Calculated properties

At the PBE+D3(BJ) level, monoclinic VReS2Te2 (Pm, #6) shows a formation energy of -0.42 eV/atom.
According to HSE06@PBE, a nanosheet of BiInSe3 (uniaxial strain εyy = +2.4%, y in-plane and ⊥ shortest lattice vector) has an ionization energy of 6.11 eV.
At the rigid-ion Morse (force field) level, cubic Ca3ZnO4 (Pm-3m, #221) shows a bulk modulus of 125 GPa.
At the rev-vdW-DF2 level, cubic PtAu3 (Pm-3m, #221) (in the unit cell of Ru3Pt) shows a shear modulus (Hill average) of 72.10 GPa, a Young's modulus (Hill average) of 206.0 GPa, an elastic constant C11 of 520.3 GPa, an elastic constant C12 of 463.7 GPa, an elastic constant C44 of 132.3 GPa and a Poisson's ratio (Hill average) of 0.429.